Simulation summary

RbLaSeTe (space group R3m, #160) / mBJ / computed band gap 2.4 eV
Al2GeS (space group I-42d), -1% biaxial strain in the (110) plane / DFT-HSE06 / computed band gap 1.7 eV
Ta3HfV2C6 (space group P4mm, #99) / DFT-HSE06 / computed band gap 0.0 eV
Pd5Sn7 (space group I4mm, #107), -4.5% uniaxial strain along [100], other dimensions held / DFT-PBEsol / computed band gap 0.0 eV
CsBaCO3F (space group P-6m2, #187), on the lattice of CsSrCO3F / DFT-PBEsol / computed band gap 4.7 eV
Al3PAsSb (space group Cm, #8), +2.25% shear strain between [010] and [001] / DFT-HSE06 / computed band gap 1.3 eV
MgGa2SiN4 (space group Pmm2, #25) / mBJ / computed band gap 2.7 eV
KMgCuS2 (space group P2/c), at 1.5 GPa / DD-RSH-CAM / computed band gap 4.6 eV
Ca4PNBr2 (space group P2/m, #10) / HISS / computed band gap 2.5 eV
In2TeSe (space group P1, #1) / rVV10 / computed band gap 0.4 eV
In3BN4 (space group P-43m, #215) / DFT-HSE06 / computed band gap 0.7 eV
Hf2TiSe3Te3 (space group P3m1), +3% uniaxial strain along [11-20] / v2-sregTM / computed band gap 0.0 eV
Mg2SnGeN4 (space group Pmn21, #31), -0.5% uniaxial strain along [100] / DFT-HSE06 / computed band gap 2.8 eV
alpha-Bi2O3 / MS0 / computed band gap 2.5 eV [lab value: band gap = 2.85 eV (α, monoclinic)]
Ge5Si (space group I-4m2, #119), +0.8% biaxial strain in the (001) plane / B3PW91 (remark: doubtful: the k-mesh, or the interpolation on it, may be too coarse) / computed band gap 1.2 eV
Ni2Al (space group I4/mcm, #140), at 8 GPa / r2SCAN+SOC / computed band gap 0.0 eV